Calculated properties

Formula; System; Theory; Remark; Energy relative to the monoclinic film [meV per formula unit]
tetragonal P42/nmc Hf₀.₅Zr₀.₅O₂ with Si substituting 6.25% of the cations; epitaxially strained to the (001) plane of the polar phase at +1% biaxial strain, in its own lowest-energy orientation, single Hf₁₅Zr₁₅Si₂O₆₄ SQS; LDA; "the same calculation in r2SCAN+rVV10 missed its lab check; the tetragonal cell is distorted, and is tetragonal only on average"; 17.1
tetragonal P42/nmc HfO₂ with Si substituting 6.25% of the cations; epitaxially strained to the (001) plane of the polar phase at +2% biaxial strain, in its own lowest-energy orientation, single Hf₃₀Si₂O₆₄ SQS; r2SCAN+rVV10; "this method missed its lab check; the tetragonal cell is distorted, and is tetragonal only on average"; 42.6